Calculated properties

orthorhombic K₂CuNbS₄ (space group Fddd, No. 70), point defect Pb_{Cu}, 1 in every 4 substituted | optB86b-vdW | net spin moment of the cell: 1.002 μB | largest spin moment on one atom: 0.333 μB
thortveitite-type Ca₂As₂O₇ (space group C2/m, No. 12), point defect Sn_{As}, 1 in every 6 substituted | PBEsol+D3(BJ) | net spin moment of the cell: 0.993 μB | largest spin moment on one atom: 0.574 μB
triclinic Pt₄S₃Se₃Te₂ (space group P1, No. 1), vanadium-on-Pt substitution (next to 5 S and 1 Se), 1 in every 8 substituted | sX-LDA | net spin moment of the cell: 2.616 μB | largest spin moment on one atom: 2.615 μB
rhombohedral Cd₂Zn₅S₅Te₂ (space group R3m, No. 160), point defect N_{S} (site 1 of 5), 1 in every 15 substituted | DFT (PBEsol) (remark: doubtful) | net spin moment of the cell: 0.238 μB | largest spin moment on one atom: 0.025 μB
Mg6TiO8 (space group Fm-3m), Ga substituting for Mg, 4.17% Ga | ωB97X | net spin moment of the cell: 1 μB | largest spin moment on one atom: 0.429 μB
Rb2NiAs2 (space group Cmcm), neutral Rb vacancy (16-fold site), 30-atom cell | r2SCAN meta-GGA | net spin moment of the cell: 1 μB | largest spin moment on one atom: 0.301 μB
monoclinic CsGaS₃ (space group P2₁/c, No. 14), point defect Ge_{Ga}, 1 in every 8 substituted | DFT-LDA | net spin moment of the cell: 1 μB | largest spin moment on one atom: 0.263 μB
orthorhombic Al₂SiO₅ (space group Pnnm, No. 58), point defect H_{O} (site 4 of 4), 1 in every 20 substituted | r²SCAN+D3(BJ) | net spin moment of the cell: 1 μB | largest spin moment on one atom: 0.157 μB
monoclinic LaScGeO₅ (space group C2/c, No. 15), point defect Ba_{La}, 1 in every 4 substituted | r2SCAN meta-GGA | net spin moment of the cell: 1 μB | largest spin moment on one atom: 0.751 μB
Ba3Ti2MnO9 (space group P-3m1), neutral O interstitial, 45-atom cell | r²SCAN+rVV10 | net spin moment of the cell: 9 μB | largest spin moment on one atom: 2.587 μB
melilite-type Be₂Y₂SiO₇, neutral point defect Yᵢ, supercell of 48 atoms | DFT (PBEsol) | net spin moment of the cell: 1 μB | largest spin moment on one atom: 0.189 μB
orthorhombic GaAl₅P₃As₃ (space group Pmm2, No. 25), neutral point defect V_{Al} (site 1 of 5), supercell of 24 atoms | DFT (PBEsol) (remark: doubtful) | net spin moment of the cell: 0.104 μB | largest spin moment on one atom: 0.010 μB